DFT results

monoclinic PtPd₂Ni₅Si₈ [Pm], (100) biaxial strain, ε = -1.5% | PET-OMat-S (machine-learned potential) | ΔE vs. the undeformed cell 3.532 meV/atom | mean biaxial stress (tension positive) -2.883 GPa
tetragonal Cd₄SeS₃ [P4/mmm] | rev-vdW-DF2 | ΔHf -0.58 eV per atom
SnSi3 [R3m], +1.5% uniaxial strain along [0001] | SCAN | mean atomic volume 23.6 Å³ per atom
Ge2SSe3 [C2], +2% biaxial strain in the (100) plane, other dimensions held | HSE06@PBE | theoretical Eg (direct) 2.708 eV